Simulation summary

MgMnRhPt (F-43m), (110) surface, 4.3 Å film
functional: DFT-PBEsol
work function: 4.32 eV

ZrMoSe4, P substituting for Se (next to 2 Mo and 1 Zr) in a sheet, 1 in 24
functional: DFT-r2SCAN
remark: doubtful: a missing or small moment may come from starting with too little spin, or none
work function: 5.54 eV